Computed values

According to diffusion Monte Carlo on cohesion (with LDA's fixed nodes, against r2SCAN+rVV10), Sb(SH)S in Pnma has a correction by diffusion Monte Carlo to the cohesive energy of -0.14 eV per atom.
At the diffusion Monte Carlo on cohesion (with LDA's fixed nodes, against r2SCAN+rVV10) level, MgY4S7 in #8 shows a correction by diffusion Monte Carlo to the cohesive energy of -0.14 eV per atom.
At the diffusion Monte Carlo on cohesion (with LDA's fixed nodes, against r2SCAN) level, chalcopyrite magnesium silicon nitride in #122 shows a correction by diffusion Monte Carlo to the cohesive energy of -0.01 eV per atom.
At the diffusion Monte Carlo on cohesion (with LDA's fixed nodes, against r2SCAN+rVV10) level, CsSe4 in P21/c shows a correction by diffusion Monte Carlo to the cohesive energy of -0.23 eV per atom.
According to diffusion Monte Carlo on cohesion (with LDA's fixed nodes, against r2SCAN), CsAsTeO6 in #149 has a correction by diffusion Monte Carlo to the cohesive energy of -0.11 eV per atom.
According to diffusion Monte Carlo on cohesion (with LDA's fixed nodes, against r2SCAN), AlSrIO6 in #163 has a correction by diffusion Monte Carlo to the cohesive energy of -0.08 eV per atom.
According to diffusion Monte Carlo on cohesion (with LDA's fixed nodes, against r2SCAN), Rb2B2Se7 in #15 has a correction by diffusion Monte Carlo to the cohesive energy of -0.01 eV per atom.
At the diffusion Monte Carlo on cohesion (with LDA's fixed nodes, against r2SCAN+rVV10) level, Ba3Te4O11 in P-1 shows a correction by diffusion Monte Carlo to the cohesive energy of -0.33 eV per atom.
At the diffusion Monte Carlo on cohesion (with LDA's fixed nodes, against r2SCAN+rVV10) level, Y2Ba9Si6O24 in #148 shows a correction by diffusion Monte Carlo to the cohesive energy of -0.13 eV per atom.
According to diffusion Monte Carlo on cohesion (with LDA's fixed nodes, against r2SCAN), dipotassium diselenide in #189 has a correction by diffusion Monte Carlo to the cohesive energy of 0.03 eV per atom.
According to diffusion Monte Carlo on cohesion (with LDA's fixed nodes, against r2SCAN), SrLi2Cl4 in #122 has a correction by diffusion Monte Carlo to the cohesive energy of 0.04 eV per atom.
According to diffusion Monte Carlo on cohesion (with LDA's fixed nodes, against r2SCAN), silicon monoarsenide in #160 has a correction by diffusion Monte Carlo to the cohesive energy of -0.04 eV per atom.